{"formula": "K2Ge2Se5", "sg": "P21/m", "xc": "HSE", "calculated energy gap [eV]": 2.9}
{"formula": "BiMnGeO5", "sg": "C2/c, monoclinic", "xc": "HSE", "calculated energy gap [eV]": 3.0}
{"formula": "Cs3RhBr6", "sg": "C2/m, monoclinic", "xc": "HSE", "calculated energy gap [eV]": 3.2}
{"formula": "Tl2SnTeO6", "sg": "P-31c, trigonal", "xc": "HSE", "calculated energy gap [eV]": 3.0}
{"formula": "Cs4Ag2SbP", "sg": "Amm2", "xc": "HSE", "calculated energy gap [eV]": 1.7}
{"formula": "BaGa4O7", "sg": "C2/c", "xc": "HSE", "calculated energy gap [eV]": 4.2}
{"formula": "Ba4Se2BrCl", "sg": "P2/m, monoclinic", "xc": "HSE", "calculated energy gap [eV]": 0.0}
{"formula": "Pb2YUO8", "sg": "Cmmm", "xc": "r²SCAN", "calculated energy gap [eV]": 0.0}